Calculated properties

Task: estimate the HSE06 result for the (110) surface plane of ordered Cd<sub>0.5</sub>Zn<sub>0.5</sub>Te (Pmc2<sub>1</sub>) (film thickness 11.5 Å).
Answer: electron affinity 3.53 eV

Task: estimate the HSE06 result for the (010) surface of FrRbCu2Te2 (Cm) (4.3 Å film).
Answer: electron affinity 2.14 eV

Task: estimate the r2SCAN result for the (110) surface plane of Cr<sub>2</sub>GaSe<sub>8</sub>V<sub>2</sub> (Imm2) (film thickness 15.1 Å).
Answer: electron affinity 5.14 eV

Task: estimate the HISS result for the (100) surface plane of AsMnO<sub>8</sub>Y<sub>2</sub> (I-4m2) (film thickness 3.5 Å).
Answer: electron affinity 4.21 eV

Task: estimate the r2SCAN result for a fluorine substitutional on oxygen in a sheet of H<sub>2</sub>O<sub>6</sub>P<sub>2</sub>Zr (site fraction 1/18) (remark: doubtful).
Answer: electron affinity 1.56 eV

Q: What does LDA give for the (11-20) surface plane of ordered In<sub>0.25</sub>Al<sub>0.75</sub>P<sub>0.5</sub>Sb<sub>0.5</sub> (R3m) (film thickness 10.5 Å)?
A: The electron affinity is 4.53 eV.

Q: What does HSEsol give for the (010) surface plane of ordered BeHg<sub>0.5</sub>Zn<sub>0.5</sub>S<sub>2</sub> (Cm) (film thickness 7.3 Å)?
A: The electron affinity is 3.44 eV.

Task: estimate the AM05 result for the (11-20) surface plane of AuCaSb (P6<sub>3</sub>mc) (film thickness 9.3 Å).
Answer: electron affinity 3.16 eV

Q: What does PBEsol give for the (101) surface plane of ordered Sn<sub>0.2</sub>Ge<sub>0.8</sub> (I4<sub>1</sub>/a) (H-terminated 9.9 Å slab)?
A: The electron affinity is 3.69 eV.

Task: estimate the r2SCAN+rVV10 result for the (100) surface of SiSn (Pmna) (4.2 Å film, hydrogen-capped).
Answer: electron affinity 3.22 eV

Task: estimate the r2SCAN+D3(BJ)-ATM result for the (010) surface plane of ClCuIn<sub>2</sub>Se<sub>3</sub> (Cm) (film thickness 8.2 Å).
Answer: electron affinity 4.46 eV

Q: What does MS-PBEl give for the (010) surface plane of CdPb<sub>2</sub>SeTe<sub>2</sub> (Imm2) (film thickness 9.3 Å)?
A: The electron affinity is 3.90 eV.